Simulation summary

[PET-MAD-S 1.6 (machine-learned potential)] AgInSn intermetallic (space group Cm, no. 8), (010) biaxial strain, ε = +1% (remark: doubtful): ΔE vs. the undeformed cell = 0.895 meV/atom, mean biaxial stress (tension positive) = 0.583 GPa
[PBEsol] sodium sulfate-V, (001) biaxial strain, ε = -1.5%: ΔE vs. the undeformed cell = 1.843 meV/atom, mean biaxial stress (tension positive) = -1.481 GPa
[MACE-MPA-0 (machine-learned potential)] Co8 Ge1 Si3 (space group Pm, no. 6), (001) biaxial strain, ε = +0.5%: ΔE vs. the undeformed cell = 0.579 meV/atom, mean biaxial stress (tension positive) = 1.681 GPa
[PBE] barium tin titanium oxide Ba₂SnTiO₆ (space group Fm3̄m, no. 225), (001) biaxial strain, ε = +1%: ΔE vs. the undeformed cell = 2.225 meV/atom, mean biaxial stress (tension positive) = 2.758 GPa
[r2SCAN] Pb2SbBr (space group P3m1), +1.5% biaxial strain in the (0001) plane: ΔE vs. the undeformed cell = 1.789 meV/atom, mean biaxial stress (tension positive) = 0.500 GPa
[PET-MAD-S 1.6 (machine-learned potential)] BaSrTi₂O₆ (BST50) (space group Amm2, no. 38), uniaxial strain ∥ [001]: +1.5%, transverse dimensions constant: ΔE vs. the undeformed cell = 1.247 meV/atom, tension-positive uniaxial stress = 1.947 GPa
[PBE+D3(BJ)] Mo2 Se3 Te1 (space group P3m1, no. 156), -1.2% uniaxial deformation along [112̄0]: ΔE vs. the undeformed cell = 1.645 meV/atom, tension-positive uniaxial stress = -2.056 GPa
[PBEsol] BaSb₂O₆ (barium antimonate) (space group P3̄1m, no. 162), (0001) biaxial strain, ε = +1.6%: ΔE vs. the undeformed cell = 6.088 meV/atom, mean biaxial stress (tension positive) = 3.864 GPa
[r2SCAN] B1 Br3 Ca3 N2 (space group R32, no. 155), (0001)-plane biaxial strain: +3%, cell clamped out of plane: ΔE vs. the undeformed cell = 7.297 meV/atom, mean biaxial stress (tension positive) = 1.557 GPa
[PBE] Ge1 Si3 (space group R3m, no. 160), (0001) biaxial strain, ε = +1.5%: ΔE vs. the undeformed cell = 5.683 meV/atom, mean biaxial stress (tension positive) = 2.795 GPa
[r²SCAN+D3(BJ)] S3 Se1 Ti1 Zr1 (space group P3m1, no. 156), uniaxial strain ∥ [112̄0]: +2%, transverse dimensions constant: ΔE vs. the undeformed cell = 3.281 meV/atom, tension-positive uniaxial stress = 2.612 GPa
[PBEsol] Ba2LaNbO6 (space group C2/m), -3% biaxial strain in the (001) plane, other dimensions held: ΔE vs. the undeformed cell = 27.15 meV/atom, mean biaxial stress (tension positive) = -9.457 GPa
[MACE-MPA-0 (machine-learned potential)] CoCu (space group P-6m2), +1.5% biaxial strain in the (10-10) plane: ΔE vs. the undeformed cell = 3.563 meV/atom, mean biaxial stress (tension positive) = 3.257 GPa
[PBE] gallium aluminum nitride Ga₃AlN₄ (space group Cm, no. 8), (001) biaxial strain, ε = -1%: ΔE vs. the undeformed cell = 2.611 meV/atom, mean biaxial stress (tension positive) = -3.576 GPa
[EAM (force field)] TiMo (space group Cmmm), +3% uniaxial strain along [001], other dimensions held (remark: doubtful: it relaxed to a cell whose proportions differ from the given one's by over 8%): ΔE vs. the undeformed cell = 12.29 meV/atom, tension-positive uniaxial stress = 7.685 GPa
[SevenNet-l3i5 (machine-learned potential)] zirconium tantalum niobium nitride ZrTaNb₂N₄ (space group P3m1, no. 156), (0001) biaxial strain, ε = -1.2%: ΔE vs. the undeformed cell = 5.950 meV/atom, mean biaxial stress (tension positive) = -7.398 GPa